Simulation summary

Q: What does PET-OMAD-S (machine-learned potential) give for ordered Si₀.₂₅Ge₀.₇₅O₂ (#5) (-2% axial strain in the [010] direction)?
A: The volume is 14.5 Å³ per atom.

Q: What does PET-OMat-S (machine-learned potential) give for double perovskite barium iron molybdenum oxide (+0.75% axial strain in the [111] direction)?
A: The E(ε) − E(0) is 0.409 meV/atom and the uniaxial tensile stress (negative in compression) is 1.265 GPa.